Simulation summary

Q: What does r²SCAN give for Na3Yb2(BO3)3 (Amm2)?
A: The total magnetic moment per atom is 0.00 μ_B/atom.

Task: estimate the r²SCAN result for Ta₅GaSi₂ (I4/mcm).
Answer: Ta 5d partial density of states at the Fermi level per eV per Ta atom 0.28, Ga 4s partial density of states at the Fermi level per eV per Ga atom 0.004, Ga 4p partial density of states at the Fermi level per eV per Ga atom 0.034 and Si 3p partial density of states at the Fermi level per eV per Si atom 0.052

Q: What does r²SCAN give for CaZn₂TeO₆ (R3)?
A: The conduction-band effective mass parallel to the ab plane is 0.34 m_e and the electron m* (∥ c) is 0.36 m_e.

Task: estimate the HSE result for UNpBr₆ (C2/m).
Answer: calculated energy band gap 2.49 eV

Task: estimate the r²SCAN result for Ta₄Ru₅Ge (P4/mmm).
Answer: real dielectric function ε1(633 nm) 9.5 and absorptive part ε2 of the complex permittivity for 633 nm light 21

Q: What does r²SCAN give for La4Pd12Zn (Im-3m) (remark: metallic, and in good metals electrons carry most of the heat)?
A: The Pugh ratio (K/G) is 3.57, the longitudinal sound velocity is 4.07 km s⁻¹, the vt is 1.84 km s⁻¹, the Debye velocity is 2.07 km s⁻¹, the Debye temperature is 233 K and the theoretical minimum κL is 0.61 W/m·K.

Task: estimate the r²SCAN result for BaCuSiTe3 (Pc).
Answer: r2SCAN gap without SOC 1.67 eV
Measurements on BaCuSiTe3 (monoclinic) find a band gap of 1.65 eV.

Task: estimate the r²SCAN result for LaAg (Cmcm).
Answer: calculated energy band gap 0.00 eV
When LaAg (Pm-3m) is measured, the band gap is 0 eV (a metal, no gap).

Q: What does r²SCAN give for CaIr₆Ge₃Si (P6̄m2)?
A: The interband contribution to ε2 at 0.5 eV is 49, the interband contribution to ε2 at 0.75 eV is 26, the interband contribution to ε2 at 1 eV is 26, the interband contribution to ε2 at 1.25 eV is 30, the interband contribution to ε2 at 1.5 eV is 25 and the interband contribution to ε2 at 2 eV is 19.

Q: What does HSE give for NaSr₂OsO₆ (P1̄)?
A: The largest absolute integrated magnetization in any Os atomic sphere is 0.43 μ_B.

Q: What does r²SCAN give for LuAlB₄ (Pbam)?
A: The hyperbolic bandwidth is 0.07 eV and the average interband ε₂ between 800 and 2500 nm is 32.

Q: What does r2SCAN+rVV10 give for Cs₇TaAs₄ (Pmn2₁)?
A: The energy above the ground-state hull is 0.0 meV atom⁻¹, the cohesive energy per atom is 2.81 eV atom⁻¹, the density is 4.92 g cm⁻³ and the energy of formation including the spin-orbit interaction is -0.637 eV atom⁻¹.

Task: estimate the r2SCAN+rVV10 result for Na(H₂SO₄)₃(HSO₄) (P1).
Answer: mean atoms-in-molecules (AIM) basin volume for Na 7.9 Å³, mean atoms-in-molecules (AIM) basin volume for H 1.4 Å³, mean atoms-in-molecules (AIM) basin volume for S 3.6 Å³ and mean atoms-in-molecules (AIM) basin volume for O 16.9 Å³

Task: estimate the r2SCAN+rVV10 result for C₁₀H₁₃ClN₃O₃P (P1̄).
Answer: H–N nearest-neighbor distance 1.04 angstrom, C–H nearest-neighbor distance 1.08 angstrom, C–N nearest-neighbor distance 1.32 angstrom, shortest C–C bond length 1.38 angstrom, C–O nearest-neighbor distance 1.46 angstrom and P–O nearest-neighbor distance 1.48 angstrom

Q: What does r2SCAN+rVV10 give for BaLaSb₂Te₆ (P2₁/c)?
A: The occupation n_5p per Ba atom is 6.0, the occupied Ba 5p band center relative to the valence band maximum is -13.91 eV, the occupation n_5d per La atom is 1.9, the occupation n_4f per La atom is 0.2, the occupied La 4f band center relative to the valence band maximum is -1.75 eV and the occupation n_5s per Sb atom is 1.9.

Task: estimate the r²SCAN result for La₃Sc₄Ga₄ (Immm).
Answer: occupation n_4s per Ga atom 1.2, centroid of the occupied Ga 4s PDOS (EF = 0) -6.16 eV, occupation n_4p per Ga atom 2.6 and centroid of the occupied Ga 4p PDOS (EF = 0) -1.53 eV

Q: What does r2SCAN+rVV10 give for Cs2Pd3USe6 (Fmmm)?
A: The magnetic moment on the uranium atom is 1.89 μ_B.

Task: estimate the r²SCAN result for NaGd(NH₂)₄ (C2/c).
Answer: electron effective mass along b 0.44 m_e, electron effective mass at 18° from the normal to the bc plane 0.49 m_e and electron effective mass at 18° from the c axis 0.52 m_e

Task: estimate the r²SCAN result for V₂W₇ (P3̄m1).
Answer: calculated band-gap energy (incl. SOC) 0.00 eV

Q: What does r²SCAN give for KZnPd₂F₈ (P1̄)?
A: The Pd–F nearest-neighbor distance is 1.92 angstrom, the Zn–F nearest-neighbor distance is 2.02 angstrom and the K–F nearest-neighbor distance is 2.58 angstrom.

Task: estimate the r²SCAN result for Mg₄Pd₂In (P6₃/mmc).
Answer: Fermi-level density of states 0.32 per eV per atom

Q: What does r2SCAN+rVV10 give for Rb₄RhSbBr₁₂ (P4/mmm)?
A: The magnetization is 0.002 T.

Q: What does r2SCAN+rVV10 give for KSe3 (C2)?
A: The C46 is -1.3 GPa.

Q: What does r²SCAN give for Sr₂Mg₄Zn₃Al (P4̄m2)?
A: The hyperbolic bandwidth is 0.00 eV and the average interband ε₂ between 800 and 2500 nm is 30.